compound, symmetry, case, functional, remark, result
AlMe3 adsorbed on α-cristobalite SiO2(101) with 4.9 OCH3 per nm², -, "intact molecule, surface coverage 0.61 nm^-2", r2SCAN+rVV10, "not checked against measurements; counts from the monomer, though the vapour can be largely dimers; at best metastable, as a reacted form is lower in r2SCAN+rVV10", adsorption energy (negative if bound) -1.06 eV
InBr⁺ + I + 2e⁻ channel in electron ionization of gaseous InBrI, -, -, ωB97M-V//ωB97X-D3(BJ), not checked against measurements, thermochemical threshold energy at 0 K 10.04 eV
short-circuited Rh(110)/wurtzite AlN(0001)/Rh(110) capacitor, -, "8 cation planes in the film, lattice mismatch taken up by straining the fcc rhodium, sharp-interface monodomain model", LDA on r2SCAN+rVV10 geometries, the same calculation in HSE06 missed its lab check, electron barrier (interface that the polarization points away from) 3.14 eV; electron barrier (interface that the polarization points toward) 2.19 eV; hole barrier (interface that the polarization points away from) 1.15 eV; hole barrier (interface that the polarization points toward) 2.10 eV
the reaction cyclo[C(C)CHCHCHCH]* + O* → cyclo[C(C)CCHCHCH]* + OH* on Rh(111), -, -, rev-vdW-DF2, -, C-H distance in the transition state (breaking bond) 1.52 Å; H-O distance in the transition state (forming bond) 1.17 Å; magnitude of the transition state's imaginary frequency (rigid slab) 1235 cm-1; net Bader charge on the adsorbate in the transition state -1.09 e; zero-point correction to the forward barrier -0.16 eV
Cl atom elimination from YCl2Br upon gas-phase electron capture to leave the YClBr⁻ anion, -, -, B2GP-PLYP-D3(BJ)//ωB97X-D3(BJ), not checked against measurements, thermochemical threshold energy at 0 K 3.65 eV
a-Ga-Zn-O (cation ratio Ga:Zn = 1:1), -, "Ga atom (bonded to 4 O; 3.73 Å from the defect) at interstitial H (charge -1; as a hydroxyl; nearest metals Ga at 2.2 Å, Ga at 2.4 Å, Zn at 2.4 Å, Zn at 2.6 Å and Zn at 2.7 Å)", HSE06 on r2SCAN geometries, "such values missed their lab check; a learned potential made the glass; metals trap two of the electrons, and in HSE06 such forms are almost never as stable as charge +1; includes a lasting rearrangement of the glass", quadrupole coupling C_Q of ⁷¹Ga 21.0 MHz
gas-phase ion-pair formation e⁻ + Se(NH2)(OiPr) → Se(OiPr)⁺ + NH2⁻ + e⁻, -, -, PBE0-D3(BJ)//ωB97X-D3(BJ), not checked against measurements, thermochemical threshold energy at 0 K 10.31 eV
cubic iridium (Ir), No. 225, "pair of off-center substitutional O atoms on Ir sites, periodic simulation cell of 108 sites", RPBE on rescaled r2SCAN geometries, "not checked against measurements; may include binding to the vacancy beside O; the two sharing one site, which wasn't tried, may be lower; the interaction reaches far, so further shells and periodic images may matter; only an order of magnitude, with no vibrational entropy", "log10 of the equilibrium pairing constant (the pairs' concentration over the product of the lone atoms', all per host atom, in dilute solution at 100 °C) 10.1; log10 of the equilibrium pairing constant (the pairs' concentration over the product of the lone atoms', all per host atom, in dilute solution at 400 °C) 5.6"